Crystal & Theory & Remark & Migration barrier of the pair of substitutional Zr and a vacancy on Ru sites [eV] \\
\hline
Zr diffusion in bulk hcp Ru & DFT (PBEsol) & the same calculation in r2SCAN missed its lab check & 2.42 \\